Calculated properties

When Mo(OH)Cl4 adsorbed on Si-terminated Mo3Si(110) is calculated with optB88-vdW//rev-vdW-DF2 (remark: the same calculation in rev-vdW-DF2 missed its lab check), the E_f (vs. Mo(s), HCl(g), H2O(g), H2(g)) is -4.67 eV. When CH2COH/Ni(111) is calculated with rev-vdW-DF2 (remark: this method missed its lab check), the formation energy taking CH4(g), H2O(g) and H2(g) as reference states is 2.31 eV. We ran rev-vdW-DF2 on surface-bound Al(CH3CH(CH2)CH3)F on the (110) facet of Al3Ta terminated by aluminum atoms (remark: this method missed its lab check) and found that its E_f (vs. Al(s), CH4(g), HF(g), H2(g)) is 0.04 eV. We ran r2SCAN+rVV10//rev-vdW-DF2 on CCHCHCHCC/Cu(111) (remark: the same calculation in rev-vdW-DF2 missed its lab check) and found that its formation energy referenced to gas-phase CH4 and H2 is 10.08 eV. We ran r2SCAN+rVV10//rev-vdW-DF2 on c-CH2CH2CHCHCH adsorbed on TiSi(210) with Si termination (cell axes b < c < a) (remark: the same calculation in rev-vdW-DF2 missed its lab check) and found that its formation energy referenced to gas-phase CH4 and H2 is 5.28 eV. When CH3CH2CH2 on Si-terminated tetragonal WSi2(112) is calculated with RPBE//rev-vdW-DF2 (remark: the same calculation in rev-vdW-DF2 missed its lab check), the formation energy referenced to gas-phase CH4 and H2 is 1.60 eV. We ran RPBE//rev-vdW-DF2 on SiIOC(CH3)(CHC(CH3)(O)) surface species on Co/Si-terminated CoSi2(110) (remark: the same calculation in rev-vdW-DF2 missed its lab check) and found that its formation energy referenced to gas-phase CH4, H2O, SiH4, HI and H2 is 5.00 eV. We ran HISS on interstitial N2 in a-InGaZnO with In:Ga:Zn = 3:1:1 (at a site beside a void where it rests at charge 0 as an N2 molecule, with N bonded to no metal, and N bonded to no metal, Fermi level at the conduction band minimum, against N2 gas) (remark: a learned potential made the glass; not checked against measurements; without dispersion; one site in one model) and found that its E_form, charge state 0 is 0.93 eV. We ran DFT-HSE06 on substitutional N on the O site in amorphous In-Zn-O (In:Zn = 1:3) (at an O site originally bonded to Zn at 1.92 Å, Zn at 1.96 Å, Zn at 1.99 Å, Zn at 2.02 Å, Fermi level at the conduction band minimum, against ½N2 and ½O2) (remark: a learned potential made the glass; not checked against measurements, and a related check on crystals missed; one site in one model) and found that its E_form, charge state +1 is 4.78 eV and its E_form, charge state -1 is 4.41 eV. When OSiO adsorbed on Al-terminated γ-TiAl(110) is calculated with rev-vdW-DF2 (remark: this method missed its lab check), the formation energy taking H2O(g), SiH4(g) and H2(g) as reference states is -3.38 eV. We ran DD-PBE0 on N on O's site in amorphous Ga-Zn oxide (Ga:Zn = 1:5) (at an O site originally bonded to Zn at 1.85 Å, Zn at 1.94 Å, Zn at 2.02 Å, Zn at 2.44 Å, Fermi level at the conduction band minimum, against ½N2 and ½O2) (remark: a learned potential made the glass; not checked against measurements, and a related check on crystals missed; a single hole may be bound too weakly; one site in one model; includes a lasting rearrangement of the glass) and found that its E_form, charge state 0 is 4.19 eV. When cyclo[C(CCO)CCHCHCH] adsorbed on Rh(211) is calculated with RPBE//rev-vdW-DF2 (remark: the same calculation in rev-vdW-DF2 missed its lab check), the formation energy taking H2O(g), CH4(g) and H2(g) as reference states is 10.20 eV.